Computed values

S hopping along O-Si⁴⁺-S(for O) in amorphous SiO2, model E (around 31: Si-O-Si 120° and 120°)
functional: HSE06
energy after the jump minus energy before: -0.800 eV
activation barrier Ea for the diffusion jump: 1.31 eV

O/Tc(1 ML)/Re(0001)
functional: the mean of r²SCAN and BEEF-vdW
adsorption energy of oxygen at a coverage of 1/4 ML: -3.70 eV
adsorption-induced work-function shift ΔΦ at θ = 1/4 ML: 0.32 eV
ΔE for exchanging the top two layers in the presence of oxygen: 0.20 eV atom⁻¹

O_ads on Ag(111) covered with one monolayer of Ru (strain = -3%)
functional: r²SCAN (VASP, four layers)
adsorption energy of oxygen at a coverage of 1/4 ML: -3.89 eV
adsorption-induced work-function shift ΔΦ at θ = 1/4 ML: -0.19 eV

Σ11(113) grain boundary in cobalt with fluorine replacing the host atom at the most spacious site
functional: r²SCAN
grain-boundary free volume: 1.16 Å
specific resistance AR: 2.245 fΩ m²

Si migration along O-Si⁴⁺-O at the Si(110)/SiO₂ interface under -0.1% strain (model A, around site 12, Si-O-Si angles 131° and 129°)
functional: HSE06
formation energy E_f relative to the atom in bulk crystalline Si: 3.88 eV

P for Si in plane 3 (site 2, with 2 Ge and 2 Si as neighbours) at a contact of amorphous Ti0.50(Si,Ge)0.50 on Si0.5Ge0.5, sample 12
functional: HSE06 + spin-orbit coupling
segregation energy relative to the bulk: -0.68 eV
ΔSBH for electrons: -0.914 eV

substitutional P on Si site 23, coordinated by 7 Ti and 2 Si, on the film side of the interface between Si and amorphous Ti₀.₅₀Si₀.₅₀ (wide sample 7)
functional: r²SCAN (our DFT code, on VASP's structure, force limit: 0.01)
segregation energy relative to the bulk: -0.65 eV
ΔSBH for electrons: 0.001 eV

O₂ interacting with the Nb(110) slab carrying 1/4 ML of chemisorbed oxygen
functional: PET-MAD (a learned potential)
activation energy for O₂ dissociation: 0.00 eV
E_ads(O₂, dissociative): -11.37 eV